First-principles data

PBEsol on r2SCAN+rVV10 geometries run on a free-standing (101) film of 6 cation layers cut from tetragonal (P42/nmc) ZrO2, indexed on a 3.6 × 3.6 × 5.2 Å cell, bare, doped with 1 Al for Zr and 1 interstitial H per 45 Å² cell, dopants in the second cation layer (remark: the same calculation in r2SCAN+rVV10 missed its lab check; the doped film is only metastable with the dopants in the middle) finished: energy change on moving Al from the slab center to the given site (negative if downhill) = -0.492 eV per Al